DFT results

Compound, Space group, Functional, Density [g/cm³], Energy above competing phases [meV/atom], Cohesive energy [eV/atom]
hexagonal CrK3Te3, P63/mcm, r2SCAN meta-GGA, 3.35, 112, 2.72